Calculated properties

[HSE06, as a correction to r2SCAN] Mg4TiN4 [#2], (10-1) surface plane: ionization potential from the HSE06 hybrid functional = 4.77 eV, EA (HSE06) = 1.99 eV
[HSE06, as a correction to r2SCAN] GdGaO3 [#62], (100) surface plane (remark: about 0.7 eV less on a face of like energy): ionization potential from the HSE06 hybrid functional = 7.69 eV, EA (HSE06) = 1.97 eV
[HSE06, as a correction to r2SCAN] NaCl-type BaO, (100) surface plane: ionization potential from the HSE06 hybrid functional = 3.70 eV, EA (HSE06) = 0.38 eV [experiment: BaO (Fm-3m): ionisation energy = 5 eV (photoemission threshold), electron affinity = 0.6 eV (approximate, oxide cathode, photoemission and absorption thresholds)]